According to r2SCAN-D4//ωB97X-D3(BJ), the gas-phase dissociative ionization e⁻ + MnI(CO)3 → MnI(CO)2 + CO⁺ + 2 e⁻ (remark: not checked against measurements; a ground state's spin is unsure) has a minimum energy thermochemically required for the reaction at 0 K of 15.47 eV.
According to PBE0-D3(BJ)//ωB97X-D3(BJ), the gas-phase dissociative electron attachment e⁻ + InMe(nPr) → InMe⁻ + nPr (remark: not checked against measurements) has a minimum energy thermochemically required for the reaction at 0 K of 0.70 eV.
At the PBE0-D3(BJ)//ωB97X-D3(BJ) level, the gas-phase dissociative electron attachment e⁻ + ZrCl3(OiPr) → ZrCl3⁻ + OiPr (remark: not checked against measurements; a ground state's spin is unsure) shows a minimum energy thermochemically required for the reaction at 0 K of 3.67 eV.
At the ωB97M-V//ωB97X-D3(BJ) level, the gas-phase electron-impact dissociative ionization SOBr + e⁻ → Br⁺ + SO + 2e⁻ (remark: not checked against measurements) shows a minimum energy thermochemically required for the reaction at 0 K of 13.44 eV.
At the CCSD(T)//ωB97X-D3(BJ) level, the gas-phase dissociative electron attachment e⁻ + NMe3 → CH2NMe2 + H⁻ (parent molecule: trimethylamine) (remark: not checked against measurements) shows a minimum energy thermochemically required for the reaction at 0 K of 3.20 eV.
At the r2SCAN-D4//ωB97X-D3(BJ) level, the gas-phase dissociative electron attachment e⁻ + TaI4 → TaI3 + I⁻ (remark: not checked against measurements; a ground state's spin is unsure) shows a minimum energy thermochemically required for the reaction at 0 K of 0.16 eV.
At the B2GP-PLYP-D3(BJ)//ωB97X-D3(BJ) level, dissociative electron capture by BI to give B + I⁻ in the gas phase (remark: not checked against measurements) shows a minimum energy thermochemically required for the reaction at 0 K of 0.40 eV.
At the B2GP-PLYP-D3(BJ)//ωB97X-D3(BJ) level, the gas-phase dissociative ionization e⁻ + Mo(acac) → Mo + acac⁺ (rearranged) + 2 e⁻ (acac: acetylacetonato) (remark: not checked against measurements; a ground state's spin is unsure) shows a minimum energy thermochemically required for the reaction at 0 K of 11.61 eV.
At the CCSD(T)//ωB97X-D3(BJ) level, the gas-phase dissociative electron attachment e⁻ + CuCl(NCMe) → Cu(NCMe)⁻ (as loosely held pieces) + Cl (NCMe: acetonitrile) (remark: not checked against measurements) shows a minimum energy thermochemically required for the reaction at 0 K of 3.95 eV.
At the ωB97M-V//ωB97X-D3(BJ) level, the gas-phase ion-pair formation e⁻ + GeCl3(dmae) → GeCl3⁻ + dmae⁺ (rearranged) + e⁻ (dmae: 2-dimethylaminoethoxo) (remark: not checked against measurements) shows a minimum energy thermochemically required for the reaction at 0 K of 4.74 eV.
At the r2SCAN-D4//ωB97X-D3(BJ) level, the gas-phase dissociative electron attachment e⁻ + WO(NMe2)2 → W(NMe2)2 + O⁻ (remark: not checked against measurements; a ground state's spin is unsure) shows a minimum energy thermochemically required for the reaction at 0 K of 6.79 eV.
According to PBE0-D3(BJ)//ωB97X-D3(BJ), the gas-phase dissociative ionization e⁻ + GeCl3(OPh) → GeCl3⁺ + OPh + 2 e⁻ (remark: not checked against measurements) has a minimum energy thermochemically required for the reaction at 0 K of 11.20 eV.